Computed values

Crystal  Space group  Theory  Result
Rb2NaLaF6  I4/m  GGA-PBEsol  lattice parameter a 6.336 angstrom; c lattice constant 9.227 angstrom; calculated density 4.006 g/cc; average nearest-neighbour interatomic distance 2.414 angstrom
La3Pt7Pd2  R-3m  GGA-PBEsol  atomic volume 18.8 Å^3/atom